First-principles data

GGA-PBEsol gives a (11-20) slab of Ru2CoNi [P-6m2, no. 187] (5.2 Å thick) a γ_surf of 3.22 J m-2.
HSEsol gives a (100) slab of Au2Ag3 [Fdd2, no. 43] (9.7 Å thick) (remark: doubtful: it includes the strain energy of another functional's geometry) a γ_surf of 0.83 J m-2.
PET-OMAD-S (machine-learned potential) gives a (001) slab of BaWO4 [P21/m, no. 11] (7.3 Å thick) a γ_surf of 0.30 J m-2.
r2SCAN+D3(BJ) gives the (100) surface of In2GaAsSb2 [I-4m2] (6.6 Å film) (remark: doubtful: it includes the strain energy of another functional's geometry) a γ_surf of 0.65 J m-2.
HSE gives the (110) surface of RhPt2Al3 [P4/mmm] (4.1 Å film) (remark: doubtful: it includes the strain energy of another functional's geometry) a γ_surf of 1.73 J m-2.
GGA-PBEsol predicts that a (110) slab of TiFeCuAl [F-43m, no. 216] (16.6 Å thick) has a γ_surf of 2.13 J m-2.
DFT-LDA predicts that the (100) surface of Cs2MgCl4 [I4/mmm] (7.6 Å film) has a γ_surf of 0.33 J m-2.
HSEsol gives the (001) surface of HfPd8Al2 [Immm] (18.2 Å film) (remark: doubtful: it includes the strain energy of another functional's geometry) a γ_surf of 1.71 J m-2.
PET-MAD-S 1.6 (machine-learned potential) predicts that a (110) slab of Tl2HgBr4 [C2/m, no. 12] (8.4 Å thick) has a γ_surf of 0.14 J m-2.
GGA-PBEsol predicts that a (0001) slab of Li2ZnSi [P63/mmc, no. 194] (12.2 Å thick) has a γ_surf of 0.44 J m-2.
WC predicts that a (101) slab of HfPd4Zn5 [P4/mmm, no. 123] (9.1 Å thick) (remark: doubtful: it includes the strain energy of another functional's geometry) has a γ_surf of 1.99 J m-2.
PET-OMAD-S (machine-learned potential) gives a (10-10) slab of MgPb3S4 [R-3m, no. 166] (3.5 Å thick) a γ_surf of 0.49 J m-2.